| crystal | symmetry | case | functional | remark | result |
|---|---|---|---|---|---|
| HfSiO4 in the amorphous state | - | reaction Si-O + H2 → Si-H + H-O of one molecule with one Si-O bond, at one 1.62 Å bond picked for a low transition state, with the attacked Si bonded to 4 O, and the leaving O to 1 Si and 2 Hf at angles of 98° and 155° to the bond | r2SCAN on r2SCAN+rVV10 geometries | barely checked against measurements; a learned potential made the glass; other bonds change too; probably about 0.2 eV too low, to judge by coupled cluster on molecules; the search is unsure in glasses with a metal; the attacked bond doesn't fully break | transition-state energy (relative to the free gas and the empty glass) 1.58 eV; activation barrier (from the molecule's lowest state beside the bond) 1.28 eV |
| an isolated pair of neutral Li and Nb atoms | - | lowest electronic state found, spin-unrestricted | scalar-relativistic ωB97M-V | unlike r2SCAN's | net number of unpaired spins (2 Å apart) 4; net number of unpaired spins (2.2 Å apart) 4 |
| a 5-atom Al cluster on monolayer 1T-PtSe2 | - | unreacted with the surface | r2SCAN+rVV10 | this method missed its lab check; rests on an intact structure that is metastable against reacting with the surface; the flat form isn't level | energy of the heaped or upright form less the flat-lying form -0.02 eV |
| NH2/NH-terminated amorphous Si3N4 (4.3 NH2/nm², 4.3 NH/nm²) | - | reaction N-H* + Si2H6 → N-SiH2(SiH3)* + H2, 1.16 nm² cell, gas at 10 Pa | transition-state theory on optB88-vdW//r2SCAN+rVV10 | r2SCAN+rVV10 missed its lab check on sticking probabilities; a lower path may exist; its edge-sharing tetrahedra may be unusually reactive; one patch of a glass that a learned potential made; the slab has a lower form | log10 of the net rate per site in s⁻¹, ignoring competing reactions (150 °C) -9.8; log10 of the net rate per site in s⁻¹, ignoring competing reactions (250 °C) -7.9; log10 of the net rate per site in s⁻¹, ignoring competing reactions (350 °C) -6.7; log10 of the net rate per site in s⁻¹, ignoring competing reactions (450 °C) -5.7 |
| 2H-WSe2 | - | Ta in an interstitial position (Ta_i) | DD-RSH-CAM | a lower state may be missing; spin-orbit coupling matters here, and is left out; a less sure level; less sure for a partly filled d or f shell; a charge may not be stable; this method missed its lab check | transition level above valence band (0/-2) 1.35 eV; transition level below conduction band (0/-2) 0.16 eV |
| bare W(110) slab | - | reaction Mo(CO)6 → Mo(CO)5* + CO* at a full inhibitor layer of butylamine (bound by BuNH2 → C4H10N* + ½ H2; 6.1 per nm²), less one molecule per cell,, 1.48 nm² cell, gas at 10 Pa | transition-state theory on optB88-vdW//r2SCAN+rVV10 | not checked against measurements; from a constrained structure, not a true saddle; the inhibitors move aside, over an unknown barrier; the top may be a constrained point on the way into the layer; with estimated vibrations | Arrhenius activation energy of the reaction from the adsorbed state (250 °C) 3.08 eV; log10 of the rate constant of the reaction from the adsorbed state in s⁻¹ (250 °C) -19.3; log10 of the reverse rate constant in s⁻¹ (250 °C) -16.1; log10 of the reaction probability per collision (250 °C) -31.2 |
| Mn segregated at the Σ5 (310)[001] symmetric tilt grain boundary in fcc Cu | - | substituting for Cu 2.1 Å from the boundary plane, one solute atom per 0.81 nm² | r2SCAN | this method missed its lab check | segregation energy from a substitutional site in bulk Cu (negative if bound) -0.06 eV |
| the first intermediate in the aqueous cleavage of the Ge-Ge bond of GeH2(OH)-GeH3 (a cluster model of germanium) by F⁻ | - | 3 further explicit waters, etchant at 1 mol/L, associative path; at this point: adduct | ωB97M-V/SMD//B3LYP-D4 | - | Ge-Ge Wiberg bond order (bond to the leaving group) 0.96; intrinsic atomic orbital charge on the central Ge 0.71 e; intrinsic atomic orbital charge on the leaving Ge 0.23 e; Ge-F Wiberg bond order (new bond) 0.27 |
| bare Mo(110) | - | surface Mo atom (bonded to H and 10 Mo, and to C of the adsorbate; level with the adsorbate-free surface's top heavy atom; one of 2 alike) beside intact adsorbed MgCp2, coverage 0.89 per nm² | RPBE ΔSCF on r2SCAN+rVV10 geometries | its lab check passed, but had no case like this; partly dissociated, with a bond stretched by over 18% | core-level Mo 3d5/2 binding energy (from the Fermi level, calibrated to one measured line) 227.64 eV; core-level Mo 3d5/2 binding-energy shift (relative to the substrate's own line) -0.26 eV |
| amorphous HfO2 with 6.7 OH per 100 Å² of surface | - | reaction O-H* + Hf(MeCp)2Me2 → O-Hf(MeCp)2Me* + CH4 (Hf(MeCp)2Me2 = dimethylbis(methylcyclopentadienyl)hafnium) at a full inhibitor layer of bis(dimethylamino)dimethylsilane (bound by SiMe2(NMe2)2 + H* → SiC4H12N* + C2H7N; 1.7 per nm²), less one molecule per cell,, 1.19 nm² cell | ωB97M-V//r2SCAN+rVV10 | not checked against measurements; one patch of a glass that a learned potential made | transition-state energy (relative to the separated reactants) -0.27 eV; activation barrier (from the adsorbed state) 1.17 eV; shift of the transition-state energy by the inhibitor (inhibited less uninhibited surface, each at its best site) 0.16 eV; reaction energy (from the separated reactants to the adsorbed products) -2.39 eV; reaction energy (from the separated reactants to the separated products) -2.09 eV |
| InGaZnO4 in the amorphous state | - | Zn atom (bonded to 4 O; 2.97 Å from the defect) at an O vacancy holding two H (charge +2; as one H on metal and a hydroxyl; the missing O was bonded to 1 In, 1 Ga and 1 Zn; nearest metals Ga at 1.8 Å, In at 2.4 Å, Zn at 2.5 Å, Zn at 3.0 Å and Ga at 3.6 Å) | r2SCAN | such values missed their lab check; a learned potential made the glass | quadrupole coupling C_Q of ⁶⁷Zn 20.8 MHz; field-gradient asymmetry η 0.60 |
| wurtzite-type GaN with calcium substituted on 33.3% and niobium on 16.7% of the cation sites | - | stress-free, one quasi-random Ga24Ca16Nb8N48 cell, single domain | r2SCAN+rVV10 | not checked against measurements | elastic constant C11 135 GPa; elastic constant C12 70 GPa; elastic constant C13 64 GPa; elastic constant C33 97 GPa; elastic constant C44 43 GPa |
| gaseous CFClBr2⁺ | - | doublet, rearranged, cation of: dibromochlorofluoromethane | ωB97X-D3(BJ) | - | Hirshfeld spin population on the Cl atom 0.00; Hirshfeld spin population on each Br atom 0.49 |
| an O vacancy with added N near the interface of amorphous HfO2 on amorphous InGa3Zn2O8 | - | 0.7 Å into the amorphous InGa3Zn2O8 from interface 1 | HSE06 | one site in one model; shallow levels aren't counted; includes a wider rearrangement of the stack | stable charge with the Fermi level at the VBM of amorphous InGa3Zn2O8 4 e; stable charge with the Fermi level at the CBM of amorphous InGa3Zn2O8 -1 e |
| W on Ga's site with added H near the interface of amorphous Al2O3 on amorphous InGa3Zn2O8 | - | 0.6 Å into the amorphous InGa3Zn2O8 from interface 1 | HISS | one site in one model; one charge is only metastable; the passivant doesn't stay bonded at the defect; includes a wider rearrangement of the stack; an unsure charge correction; the same calculation in HSE06 missed its lab check | transition level above valence band of amorphous InGa3Zn2O8 (+4/+3) 6.01 eV |
| O dangling bond (one Si back-bond) near the a-SiO2/1L-MoS2 interface | - | 0.5 Å into the amorphous SiO2 from interface 1, Fermi level at the VBM of monolayer MoS2, against H2 molecules | HISS | one site in one model; not checked against measurements | formation energy from the H-passivated site (charge -1) 3.87 eV |
| Sc/F co-doped ZrO2 (antipolar o-phase, Pbca, 12.5% Sc on cation sites, 6.25% F on anion sites) | - | stress-free, one quasi-random Zr28Sc4O60F4 cell | r2SCAN+rVV10 | not checked against measurements | shortest edge of the pseudocubic cell 5.028 Å; middle edge of the pseudocubic cell 5.092 Å; longest edge of the pseudocubic cell 5.250 Å |
| reaction O2* → 2 O* on Ir(111) precovered with 1.2 (MeCp) per nm² | - | 1.61 nm² cell | optB88-vdW//rev-vdW-DF2 | the same calculation in rev-vdW-DF2 missed its lab check on clean surfaces' barriers | activation barrier from the adsorbed reactant 0.06 eV; reverse activation barrier from the separately adsorbed products 2.30 eV |
| outward diffusion of H at the Al/Ni-terminated NiAl(110) surface | - | 1.4 H atoms/nm², from its most stable site up to 2.15 Å deep to that on the surface, no tunneling | r2SCAN+rVV10 + harmonic transition-state theory on rescaled rev-vdW-DF2 geometries and vibrations | not checked against measurements | log10 of the rate constant in s⁻¹ (200 °C) 9.3; log10 of the rate constant in s⁻¹ (300 °C) 9.9; log10 of the rate constant in s⁻¹ (400 °C) 10.4 |
| wurtzite AlN | - | substitutional Gd on the Al site (GdAl), neutral, 1e20 defects/cm³, 300 K, relaxation-time approximation | HSE06 (partly with r2SCAN force constants) + T-matrix and Boltzmann transport | the same calculation in r2SCAN missed its lab check | phonon frequency (below which 50% of the heat is carried) 6.9 THz; phonon mean free path (below which 50% of the heat is carried) 47 nm |
| [In(H2O)6]3+ + C3H6NO2- = [In(C3H6NO2)(H2O)4]2+ + 2 H2O (aqueous) | - | ligand, in any protonation state: L-alaninate | ωB97M-V/SMD//B3LYP-D4 with 12 explicit outer waters plus a DLPNO-CCSD(T) correction found without them | the same calculation in ωB97M-V/SMD missed its lab check; the method's mean absolute error on like measurements is 2.3 log units | log10 of the binding constant at 25 °C 10.0 |
| Si(111) with one H bonded to every outermost Si atom | - | etch step (*Si)SiF3 + F2(g) → *SiF + SiF4(g) (F2 breaking the last Si-Si back bond), 1.15 nm² cell | r2SCAN+rVV10 | - | zero-point correction to the reaction energy (from the separated reactants to the separated products) 0.07 eV |
| Nb3S4 | P6_3/m | r2SCAN structure | r2SCAN | - | product ρλ of resistivity and mean free path (constant mean free path, along a) 103 ×10⁻¹⁶ Ω m²; product ρλ of resistivity and mean free path (constant mean free path, along c) 18.4 ×10⁻¹⁶ Ω m²; product ρλ of resistivity and mean free path (constant mean free path, from the conductivity's mean over directions) 40.6 ×10⁻¹⁶ Ω m² |
| bixbyite In2O3 | Ia-3 | Si on In's site next to interstitial O, charge -1, on the In site with 6 O at 2.13 to 2.23 Å, atom: Si with 4 O at 1.63 to 1.67 Å, part of the defect | PBEsol ΔSCF on r2SCAN geometries | such values missed their lab check; the frozen core may make Si's shifts 10 to 20% too large | core-level Si 2p binding-energy shift (relative to Si on In's site at charge +1) -1.34 eV |